Simulation summary

Q: What does GGA-PBEsol give for a film, in (001) orientation, of Rh₃Ni₄ (roughly 12 Å in thickness, corresponding to a {100} face of the cubic parent)?
A: The work function Φ is 5.28 eV.

Task: estimate the GGA-PBEsol result for the (100) surface of SrScPt2Zn [I-4m2] (6.3 Å film).
Answer: work function Φ 3.61 eV

Q: What does GGA-PBEsol give for the (110) surface of RhCu8 [I4/mmm] (10.7 Å film)?
A: The work function Φ is 4.68 eV.

Task: estimate the GGA-PBEsol result for the (010) facet of V₅Ni [Cmmm] (12.0 Å thin film).
Answer: work function Φ 4.79 eV